compound & space group & theory & absorption cross section per unit volume of a small sphere in water from 400 to 700 nm [μm²/μm³] & absorption cross section per unit volume of a small sphere in water from 700 to 1350 nm [μm²/μm³] \\
\hline
VCoNiRh & Pmmm & r2SCAN meta-GGA & 7.1 & 2.1 \\
Ge$_{2}$NdPt$_{2}$ & I4/mmm, #139 & r2SCAN meta-GGA & 22 & 6.4 \\
Y2Pd5Cu5 & Pmmm & r2SCAN meta-GGA & 19 & 5.2 \\
Au$_{2}$La$_{3}$Zn & Cmmm, #65 & r2SCAN meta-GGA & 27 & 6.2 \\
MgPd$_{4}$Te & Amm2, #38 & r2SCAN meta-GGA & 20 & 5.2 \\
Hf7B4C4 & Immm & r2SCAN meta-GGA & 11 & 5.7 \\
CdEuSn & P6$_{3}$mc, #186 & r2SCAN meta-GGA & 11 & 2.5 \\
Co3Ni & Pmmn & r2SCAN meta-GGA & 10 & 3.6 \\
ScMg16Al12 & I-43m & r2SCAN meta-GGA & 6.2 & 2.0 \\
HfTaNb3 & Cmcm & r2SCAN meta-GGA & 17 & 3.2 \\
Ge$_{3}$Zr & Cmcm, #63 & r2SCAN meta-GGA & 9.9 & 3.6 \\
ScCuP2 & Fmm2 & r2SCAN meta-GGA & 11 & 4.2 \\
Ba$_{3}$Ge$_{2}$Te$_{6}$ & I4/mmm, #139 & r2SCAN+rVV10 & 11 & 11 \\
Ag$_{2}$Pd$_{2}$Zn & I4/mmm, #139 & r2SCAN meta-GGA & 25 & 5.2 \\
Ag3ZnGa7 & C2/m & r2SCAN meta-GGA & 8.2 & 2.2 \\
TiMnFeGa & F-43m & r2SCAN meta-GGA & 14 & 5.9 \\
Fe$_{2}$NbV & P4/mmm, #123 & r2SCAN meta-GGA & 12 & 4.4 \\
Ru$_{3}$V$_{4}$W & Pmmm, #47 & r2SCAN meta-GGA & 7.5 & 3.1 \\
La2AgZn2 & C2/m & r2SCAN meta-GGA & 25 & 4.8 \\
Sc$_{6}$Se$_{5}$Te & C2/m, #12 & r2SCAN meta-GGA & 31 & 11 \\
Mg$_{4}$Pd$_{3}$ & R-3, #148 & r2SCAN meta-GGA & 32 & 1.5 \\
La$_{2}$MgSn & Fm-3m, #225 & r2SCAN meta-GGA & 15 & 5.9 \\
CSe$_{5}$Ta$_{4}$ & C2/m, #12 & r2SCAN meta-GGA & 14 & 4.3 \\
PdScZn & P-62m, #189 & r2SCAN meta-GGA & 21 & 5.6 \\